Computed values

We ran LAK on Zn4InAlO7 (space group P63/mmc) (-2.4% uniaxial strain along [1-100]) and found that its theoretical Eg (direct) is 1.936 eV. We ran WC on In4 O9 Sr3 (space group R32, no. 155) and found that its theoretical Eg (direct) is 1.628 eV. We ran PBEsol on Mg2Ge2P3As (space group C2) and found that its theoretical Eg (direct) is 1.247 eV. We ran sX-LDA on In1 S2 Sb1 (space group C2/m, no. 12) and found that its theoretical Eg (direct) is 1.011 eV. When BaInGaO4 (space group Imma) is calculated with GW (G0W0 from HSE06), the theoretical Eg (direct) is 3.680 eV. When stannite-type CuMn2InSe4 (space group I-42m) (-1% uniaxial strain along [110]) is calculated with LC-ωPBE, the theoretical Eg (direct) is 6.432 eV and the maximum local spin moment is 4.530 Bohr magnetons. When Cu2TiSe2Te (space group Imm2) (-3% biaxial strain in the (001) plane) is calculated with r²SCAN, the theoretical Eg (direct) is 0.458 eV. When Al1 As1 Ga1 P1 (space group P3m1, no. 156) (+1.5% biaxial strain in the (0001) plane) is calculated with PBEsol+D3(BJ), the theoretical Eg (direct) is 0.996 eV. When C1 Cu1 N1 O1 (space group P21/m, no. 11) is calculated with HSE06+D3, the theoretical Eg (direct) is 4.570 eV and the orientationally averaged effective hole mass (harmonic average) is 1.680 m_0. We ran GW (G0W0 from r2SCAN) on Bi2SiN2O2 (space group P-3m1) and found that its theoretical Eg (direct) is 2.099 eV and its median photon energy of the optical transitions is 5.714 eV. We ran M06-SX on α-Zn2V2O7 (space group C2/c) and found that its theoretical Eg (direct) is 4.753 eV. We ran r²SCAN on vacancy-ordered double perovskite Cs2TeCl6 (space group Fm-3m) and found that its theoretical Eg (direct) is 3.079 eV. We ran HSE06 on Bi2 Ge1 O5 (space group Cmc21, no. 36) and found that its theoretical Eg (direct) is 3.850 eV. Experimentally, Bi2 Ge1 O5 (orthorhombic, Cmc21) has an optical gap of 3.35 eV (powder, nanostructure, from absorption edge near 370 nm, nanosheet microflowers, UV-vis diffuse reflectance). When Cd5 Hg2 S4 Se3 (space group R3m, no. 160) is calculated with HSE06, the theoretical Eg (direct) is 0.883 eV. We ran HSEsol on Bi1 La2 O6 Sb1 (space group R3, no. 146) (on the lattice of Y2BiSbO6) and found that its theoretical Eg (direct) is 3.893 eV. When HgBe3S3Te (space group P3m1) is calculated with HSE06, the theoretical Eg (direct) is 1.327 eV. We ran evGW0@r2SCAN on cesium silver indium chloride double perovskite and found that its theoretical Eg (direct) is 2.970 eV. We ran M06-SX on Al1 B2 N2 P1 (space group P3m1, no. 156) and found that its theoretical Eg (direct) is 2.429 eV. We ran r²SCAN on Ba3Sn2O7 (space group Cmmm) (-1.6% biaxial strain in the (100) plane) and found that its theoretical Eg (direct) is 2.691 eV. When S1 Sb4 Se3 Te2 (space group R3m, no. 160) (-3% biaxial strain in the (0001) plane) is calculated with HSE06+D3, the theoretical Eg (direct) is 0.717 eV, the orientationally averaged effective hole mass (harmonic average) is 3.171 m_0, the strain energy per atom is 16.12 meV/atom and the half-trace of the in-plane stress tensor (compression negative) is -3.121 GPa. When C3 Ge4 Si1 (space group I-42m, no. 121) (+4.5% biaxial strain in the (100) plane, other dimensions held) is calculated with HSEsol, the theoretical Eg (direct) is 0.807 eV. When Ba1 S6 Ta2 (space group C2/m, no. 12) (+1% biaxial strain in the (100) plane) is calculated with r2SCANh, the theoretical Eg (direct) is 2.182 eV. We ran HSEsol on As1 Ca1 Cu1 La1 P1 (space group Cm, no. 8) and found that its theoretical Eg (direct) is 1.400 eV. When pyrochlore Bi2Sn2O7 (space group Fd-3m) (-1% biaxial strain in the (110) plane) is calculated with HSE06, the theoretical Eg (direct) is 4.212 eV, the strain energy per atom is 2.801 meV/atom and the half-trace of the in-plane stress tensor (compression negative) is -3.120 GPa.